Computed values

[DFT-r2SCAN] Zr2VAl3 (R-3m, no. 166): elastic stiffness C11 = 233 GPa, elastic stiffness C12 = 60.8 GPa, elastic stiffness C13 = 61.0 GPa, elastic stiffness C33 = 243 GPa, elastic stiffness C44 = 106 GPa, elastic stiffness C14 = 6.3 GPa
[DFT-r2SCAN] Ti7MoN8 (Fm-3m, no. 225): elastic stiffness C11 = 633 GPa, elastic stiffness C12 = 142 GPa, elastic stiffness C44 = 161 GPa
[DFT-r2SCAN] Ca2NiPtN (P4/mmm, no. 123): elastic stiffness C11 = 153 GPa, elastic stiffness C12 = 39.6 GPa, elastic stiffness C13 = 49.2 GPa, elastic stiffness C33 = 294 GPa, elastic stiffness C44 = 34.8 GPa, elastic stiffness C66 = 47.2 GPa
[DFT-r2SCAN] La4O4S3 (Amm2, no. 38): elastic stiffness C44 = 45.6 GPa, elastic stiffness C55 = 17.4 GPa, elastic stiffness C66 = 49.2 GPa